Computed values

TaNb2Si4Ge2 (P1) by OFR2 => formation enthalpy -0.42 eV/atom
monoclinic Sr2GaSiN (P21/m, #11) by SOGGA11 => formation enthalpy -0.50 eV/atom
cotunnite-type MnF2 (Pnma, #62) by DFT-r2SCAN (remark: not the ground state) => formation enthalpy -2.84 eV/atom; vs experimental value: MnF2 (P42/mnm): formation enthalpy -803 kJ/mol (298 K)
ScNb2O6 (P21/c) by DFT-HSE06 (remark: doubtful: it includes the strain energy of another functional's geometry) => formation enthalpy -2.96 eV/atom
tetragonal AgAlSiTe4 (I-4, #82) by MACE-MPA-0 (machine-learned potential) => formation enthalpy -0.25 eV/atom
monoclinic Pb3SnS4 (P21/m, #11) by r2SCAN+rVV10 => formation enthalpy -0.67 eV/atom
triclinic Al3GaP2As2 (P-1, #2) by DFT (LDA) (remark: doubtful: it includes the strain energy of another functional's geometry) => formation enthalpy -0.24 eV/atom
Sc4P2SeS (C2/c) by DFT-PBEsol => formation enthalpy -1.77 eV/atom